Calculations on B20 ruthenium monosilicide with GGA-PBE (remark: doubtful) yield a C11 of 294.2 GPa, a C12 of 164.9 GPa, a VRH Poisson's ratio of 0.292 and an isotropic aggregate V_P of 6.506 km s⁻¹.
Calculations on SiPb in I-4m2 with GGA-PBEsol (remark: doubtful: the cell is unstable against strain in DFT) yield a C11 of 57.59 GPa, a C12 of 90.98 GPa, a C13 of 39.86 GPa, a C33 of 94.12 GPa and a C44 of 21.57 GPa.
Calculations on BiTaC2 in R3m with MACE-MPA-0+D3(BJ) (machine-learned potential) (remark: doubtful: it relaxed to a cell whose proportions differ from the given one's by over 8%) yield a C11 of 176.0 GPa, a C12 of 101.7 GPa, a C13 of 84.71 GPa, a C33 of 187.0 GPa and a C44 of -9.77 GPa.
With MACE-MPA-0 (machine-learned potential), we obtain for Rh2CrO4 in Fd-3m a C11 of 109.8 GPa, a C12 of 172.6 GPa and a C44 of 4.55 GPa.
With DFT-LDA, we obtain for HgAgN in P-6m2 (remark: doubtful: the cell is unstable against strain in DFT) a C11 of 99.97 GPa, a C12 of 131.5 GPa, a C13 of 61.25 GPa, a C33 of 287.6 GPa and a C44 of 10.24 GPa.
Calculations on B2NP in P-3m1 with PET-OMat-S (machine-learned potential) yield a C11 of 10.53 GPa, a C12 of 467.4 GPa, a C13 of 52.77 GPa, a C33 of 561.3 GPa and a C44 of -131.5 GPa.
With GGA-PBE, we obtain for ordered Rb0.5Li1.5O in P-3m1 (remark: doubtful: the cell is unstable against strain in DFT) a C11 of 14.16 GPa, a C12 of 15.60 GPa, a C13 of 6.07 GPa, a C33 of 11.15 GPa and a C44 of 2.25 GPa.
Calculations on Gd2O3 (gadolinium oxide) in P-3m1 (lattice fixed to that of La2O3) with GGA-PBEsol yield a C11 of 133.9 GPa, a C12 of 56.36 GPa, a C13 of 37.75 GPa, a C33 of 108.2 GPa, a C44 of 36.12 GPa and a maximum atom-resolved spin moment of 6.811 Bohr magnetons.
With MACE-MPA-0 (machine-learned potential), we obtain for ZrCuN2 in R-3m a C11 of 285.6 GPa, a C12 of 198.6 GPa, a C13 of 97.45 GPa, a C33 of 214.1 GPa and a C44 of -46.68 GPa.
With DFT-LDA, we obtain for fluorite-type zirconium dihydride (remark: doubtful: the cell is unstable against strain in DFT) a C11 of 100.4 GPa, a C12 of 172.9 GPa and a C44 of -34.15 GPa.
Calculations on CoAl3N in R3m with PET-OMat-S (machine-learned potential) yield a C11 of 135.7 GPa, a C12 of 138.3 GPa, a C13 of 80.34 GPa, a C33 of 246.8 GPa and a C44 of 22.67 GPa.
With SevenNet-0 (machine-learned potential), we obtain for AgBePt2 in Fm-3m a C11 of 178.6 GPa, a C12 of 212.5 GPa and a C44 of -57.22 GPa.
With MACE-MPA-0 (machine-learned potential), we obtain for Sn2CuCdO6 in R3 (remark: doubtful: the cell is unstable against strain in DFT) a C11 of 218.3 GPa, a C12 of 139.9 GPa, a C13 of 80.26 GPa, a C33 of 153.4 GPa and a C44 of -12.87 GPa.
With MACE-MPA-0 (machine-learned potential), we obtain for ZnEuSe2 in R-3m a C11 of 67.33 GPa, a C12 of 52.21 GPa, a C13 of 39.44 GPa, a C33 of 94.00 GPa and a C44 of 15.76 GPa.
With PET-OMat-S (machine-learned potential), we obtain for Al2InB2N5 in R3m a C11 of 219.7 GPa, a C12 of 220.3 GPa, a C13 of 99.94 GPa, a C33 of 547.8 GPa and a C44 of 90.34 GPa.
With SevenNet-0 (machine-learned potential), we obtain for ordered VGe0.5Sn0.5 in R3m a C11 of 106.1 GPa, a C12 of 132.8 GPa, a C13 of 34.59 GPa, a C33 of 96.42 GPa and a C44 of 7.05 GPa.